First-principles data

The reaction O-H* + SiH3(NSi2H6) → O-SiH2(NSi2H6)* + H2 on methylated amorphous SiO2 with 2.8 Si-CH3/nm² and 1.4 OH/nm² (model of SiOCH) (in-plane cell area 1.45 nm², pressure of the gas 10 Pa) was studied in transition-state theory on rev-vdW-DF2//r2SCAN+rVV10 (remark: this method missed its lab check on sticking probabilities; one patch of a glass that a learned potential made; the slab may have a lower form; with estimated vibrations), where its log10 of the net rate per site in s⁻¹, ignoring competing reactions (150 °C) equals -11.2, its log10 of the net rate per site in s⁻¹, ignoring competing reactions (250 °C) equals -9.4, its log10 of the net rate per site in s⁻¹, ignoring competing reactions (350 °C) equals -8.0 and its log10 of the net rate per site in s⁻¹, ignoring competing reactions (450 °C) equals -7.1.